According to GGA-PBEsol, diffusion of the O vacancy in bulk monoclinic ZrO2 (net charge +2 e) (remark: not checked against measurements; no finite-size charge correction) has a migration barrier of 0.68 eV.

At the GGA-PBEsol level, hafnium-vacancy-assisted migration of hafnium-site zirconium in monoclinic HfO2 (P2_1/c, monoclinic) (path: the lowest for long-range travel along one line, charge -4) (remark: not checked against measurements) shows a migration barrier of 3.00 eV.

At the GGA-PBEsol level, a surface vacancy in fcc Al(331) (ideal, unreconstructed surface) (remark: the same calculation in r2SCAN missed its lab check on pure metals' adatoms) shows a migration barrier (along [-110]) of 0.62 eV, an activation energy of diffusion, formation plus migration (along [-110]) of 0.78 eV, a migration barrier (across [-110]) of 1.32 eV and an activation energy of diffusion, formation plus migration (across [-110]) of 1.49 eV.

According to PBEsol on r2SCAN geometries, ruthenium hopping between interstitial positions in Ta2AlC (P6_3/mmc, hexagonal) (remark: not checked against measurements) has a migration barrier (within the (001) plane) of 0.44 eV, a upper bound on the migration barrier (in all three dimensions) of 8.79 eV and a solution energy at the highest saddle (against bulk Ru) of 1.92 eV.

According to RPBE, the Si vacancy on Ni/Si-terminated fluorite NiSi2(110) (ideal cut) (remark: the same calculation in r2SCAN missed its lab check on pure metals' adatoms; this ideal face wouldn't be stable in equilibrium) has a migration barrier (along [-110]) of 0.92 eV and a migration barrier (across [-110]) of 1.11 eV.

At the PBEsol on r2SCAN geometries level, vacancy-mediated migration of manganese in HfN (Fm-3m, cubic) (substituting for Hf, as a complex with a vacant Hf site) (remark: not checked against measurements; activation energies built on it missed their lab check) shows a migration barrier (in all three dimensions) of 3.42 eV and a top of the highest hop in which the guest moves (above the lowest guest-vacancy pair) of 1.16 eV.

According to r²SCAN, vacancy-mediated migration of aluminum in NbN (P-6m2, hexagonal) (substituting for N, as a complex with a vacant N site) (remark: not checked against measurements; an upper bound; activation energies built on it missed their lab check) has a migration barrier (within the (001) plane) of 3.47 eV, a upper bound on the migration barrier (in all three dimensions) of 5.35 eV and a top of the highest hop in which the guest moves (above the lowest guest-vacancy pair) of 0.81 eV.

According to GGA-PBEsol, V_ZrV_Al in Zr3Al (Pm-3m, cubic) (remark: the same calculation in r2SCAN missed its lab check on diffusion in compounds; a lower path may exist) has a migration barrier of 1.71 eV and an activation energy of diffusion, formation plus migration (stoichiometric crystal at 300 °C) of 5.96 eV.

According to r²SCAN, silicon hopping between interstitial positions in C-type Y2O3 (path: the lowest for long-range travel, charge +4) (remark: not checked against measurements) has a migration barrier of 2.98 eV, a migration volume (positive if pressure raises the barrier) of -4.6 Å³, a slope of the migration barrier with tensile biaxial strain in the (001) plane (minimum over orientations) of -31 meV/%, a slope of the migration barrier with tensile biaxial strain in the (001) plane (maximum over orientations) of 88 meV/%, a slope of the migration barrier with tensile strain under uniaxial stress along [110] (minimum over orientations) of -54 meV/% and a slope of the migration barrier with tensile strain under uniaxial stress along [110] (maximum over orientations) of 88 meV/%.

According to RPBE, the Zr vacancy defect on the CuAl2-type Zr2Si(101) surface terminated by both Si and Zr atoms (most stable bulk-truncated termination) (remark: the same calculation in r2SCAN missed its lab check on pure metals' adatoms; its lowest form is Si vacancy plus Zr vacancy plus Si adatom; uses lower magnetic states in which it wasn't relaxed; this ideal face wouldn't be stable in equilibrium; the path runs obliquely to this direction) has a migration barrier (along [-1-11]) of 2.08 eV, an activation energy of diffusion, formation plus migration (along [-1-11], stoichiometric crystal at 300 °C) of 2.58 eV, a saddle-point energy relative to the unreconstructed defect (along [-1-11]) of 2.07 eV, a migration barrier (across [-1-11]) of 2.08 eV, an activation energy of diffusion, formation plus migration (across [-1-11], stoichiometric crystal at 300 °C) of 2.58 eV and a saddle-point energy relative to the unreconstructed defect (across [-1-11]) of 2.07 eV.

According to RPBE, the Al adatom on Al/Li-terminated L12 Al3Li(110) (top atoms shifted to the lowest form found in the cut's own cell) (remark: the same calculation in r2SCAN missed its lab check on pure metals' adatoms; its lowest form is Al on Li's site plus Li adatom; this form of the face wouldn't be stable in equilibrium) has a migration barrier (along [001]) of 0.14 eV, an activation energy of diffusion, formation plus migration (along [001], stoichiometric crystal at 300 °C) of 0.55 eV, a migration barrier counted from the lowest metastable state on its path (along [001]) of 0.07 eV, a saddle-point energy relative to the unreconstructed defect (along [001]) of 0.04 eV, a migration barrier (across [001]) of 0.44 eV and an activation energy of diffusion, formation plus migration (across [001], stoichiometric crystal at 300 °C) of 0.85 eV.

According to RPBE on r2SCAN geometries, vacancy-mediated migration of copper in NiSi (Pnma, orthorhombic) (substitutional on the Ni site, paired with a Ni vacancy, b < a < c setting) (remark: not checked against measurements; activation energies built on it missed their lab check) has a migration barrier (along [010]) of 2.26 eV, a upper bound on the migration barrier (in all three dimensions) of 2.39 eV and a top of the highest hop in which the guest moves (above the lowest guest-vacancy pair) of 2.26 eV.